Calculated properties

compound, space group, theory, result
monoclinic VMg5O6, C2/m, r2SCAN+U, E_form -2.88 eV per atom
monoclinic BeLu2Si, P21/m, r2SCAN meta-GGA, crystallographic density Dx 8.20 g/cm^3; energy above the lowest-energy combination of other phases 53 meV per atom; cohesive energy Ec 4.79 eV per atom; D(EF) 0.52 per eV per atom